Pb3SnSe2Te2 (P4/mmm), +0.75% uniaxial strain along [110] by PET-OMat-S (machine-learned potential) → mean atomic volume 32.4 Å3/atom